Within PBE0, cubic Fe₂MnGa (Fm3̄m) is found to have a volume of 13.9 Å³/atom.